DFT results

Within r2SCAN+D3(BJ), NaRhF6 (space group R-3) (-0.8% biaxial strain in the (0001) plane) is found to have a magnetization M of 0.25 μB per atom.
Within DFT (PBEsol), Mg3Hg2O5 (space group C2/m) (remark: without LO-TO splitting) is found to have a maximum zone-center phonon frequency (no LO-TO splitting) of 506 cm⁻¹.
Within PET-OMat-S (machine-learned potential), MgSi (space group P21/m) is found to have an E_form of -0.03 eV per atom.
Ru5Si (space group P2/m) was studied in DFT (PBEsol), where its average volume per atom equals 13.3 Å^3/atom.
Within DFT (r2SCAN), silver aluminum diselenide (space group P3m1, no. 156) is found to have a lattice parameter a of 3.720 Å, a c lattice constant of 7.133 Å, a density of 5.688 g cm⁻³, a mean nearest-neighbour distance of 2.548 Å, a shortest Ag–neighbor distance in the first coordination shell of 2.538 Å and a distance from silver to the furthest atom in its first coordination sphere of 2.792 Å. In the lab, AgAlSe2 (chalcopyrite, I-42d) shows a density of 5.07 g/cm³ (X-ray).
Ni2Fe3 (space group Immm, no. 71) was studied in hybrid DFT (HSE06) (remark: doubtful: it relaxed to a cell whose proportions differ from the given one's by over 8%), where its near-Fermi-level density of states (DOS, window half-width ≈ 0.2 eV) equals 0.324 states/eV per atom, its spin polarisation in the vicinity of the Fermi level equals -35.33 % and its maximum local spin moment equals 3.233 μ_B. Experimentally, Fe0.6Ni0.4 (alloy, Fm-3m) has an ordered moment of 2.44 μB (polycrystal, for Fe, 298 K, disordered, neutron scattering).
MgPbSn2Te4 (space group P2/m) was studied in hybrid DFT (HSE06) (remark: doubtful: the gap is so narrow that the bands may be inverted), where its hole effective mass (harmonic mean over directions) equals 0.065 m_e.
TiIrCu (space group Cmcm) (at 5 GPa) was studied in DFT (PBEsol), where its distance from copper to the furthest atom in its first coordination sphere equals 3.176 Å and its volumetric strain equals -2.318 %.
wurtzite InN (space group P63mc) (-4.5% biaxial strain in the (10-10) plane) was studied in GFN1-xTB (tight binding), where its strain-induced change in total energy equals 28.89 meV/atom and its average in-plane stress (σxx + σyy)/2 (tensile > 0) equals -6.034 GPa.
Within PET-OMat-S (machine-learned potential), zinc-blende beryllium sulphide is found to have an average lattice thermal conductivity at 300 K of 161.3 W/mK and an isotropic average of the lattice thermal conductivity tensor at 300 K in the absence of isotopic disorder of 174.3 W/mK.
VAlC2 (space group P3m1) was studied in DFT (PBEsol), where its lowest ω_opt(Γ) (< 0 if imaginary) equals 189.3 cm⁻¹, its basal-plane ρe-ph at 300 K equals 52.94 micro-ohm cm, its c-axis ρe-ph at 300 K equals 38.40 micro-ohm cm, its e-ph coupling constant equals 0.708 and its electron mean free path at 300 K equals 3.461 nm.
Within HSEsol, SiSn (space group C2/c) is found to have an average volume per atom of 26.1 Å^3/atom.
Ga2Al5As5Bi2 (space group R3m) was studied in DFT (PBEsol), where its elastic stiffness coefficient c33 equals 112.1 GPa, its elastic stiffness coefficient c44 equals 26.24 GPa, its ν_VRH equals 0.287, its longitudinal wave velocity of the polycrystalline aggregate equals 4.435 km s⁻¹, its transverse elastic wave velocity in the polycrystal equals 2.425 km s⁻¹ and its Debye temperature from elastic constants equals 274.9 K.
Within HSE06+D3(BJ), Th3Te3H3IBr2 (space group Cm, no. 8) (lattice parameters set to Th3Se3H3IBr2 values) is found to have a lowest ω_opt(Γ) (< 0 if imaginary) of 56.15 cm⁻¹.
SnS2 (space group P21) was studied in r2SCAN+SOC, where its average volume per atom equals 30.0 Å^3/atom.
Mg3In (space group P63/mmc) (on the lattice of Ti3In) was studied in DFT (r2SCAN), where its mean nearest-neighbour distance equals 2.929 Å and its average nearest-neighbor distance at the 12-coordinate Mg site equals 2.940 Å.
LuScN2 (space group Cmmm, no. 65) was studied in hybrid DFT (HSE06), where its calculated Eg (direct) equals 0.908 eV.
Within MS-B86bl, MgLa2InN (space group P4/mmm, no. 123) is found to have a near-Fermi-level density of states (DOS, window half-width ≈ 0.2 eV) of 0.311 states/eV per atom.
PbSc2S4 (space group R-3m) was studied in DFT (LDA), where its hole effective mass (harmonic mean over directions) equals 0.795 m_e.
Within PET-OMat-S (machine-learned potential), SrLaAg2As2 (space group P-3m1) is found to have an average volume per atom of 24.9 Å^3/atom.
lanthanum(III) oxide (space group Pbcn, no. 60) was studied in DFT (PBEsol), where its static dielectric constant equals 25.6. In experiments on La2O3 (P-3m1), the static permittivity is 30 (approximate value).
Rb2BeO2 (space group Ibam, no. 72) was studied in AM05, where its electron band mass equals 0.44 m_e.
InSiTe2S (space group C2, no. 5) (2 GPa) was studied in HSE06+D3(BJ), where its calculated Eg (direct) equals 1.474 eV.
Within DFT (PBEsol), PtAl (space group C2/m, no. 12) is found to have a near-Fermi-level density of states (DOS, window half-width ≈ 0.2 eV) of 0.187 states/eV per atom, an avg. Fermi velocity vF of 7.705 10⁵ m/s, an unscreened plasma energy averaged over polarisation directions of 4.874 eV, a ρ0λ averaged over transport directions of 18.65 10⁻¹⁶ Ω m² and a ΔE (vs. P213 phase) of 68.51 meV/atom.